HSE12s predicts that Ir₂RuW (I4̄m2) has an electronic density of states near the Fermi level (within about 0.2 eV) of 0.506 states/eV per atom and a Fermi velocity averaged over the Fermi surface of 5.539 10⁵ m/s.
HISS predicts that AgNi₄ (R3̄m) has an electronic density of states near the Fermi level (within about 0.2 eV) of 0.282 states/eV per atom, a spin polarisation near the Fermi level of -23.07 % and a largest on-site spin moment of 1.135 μ_B.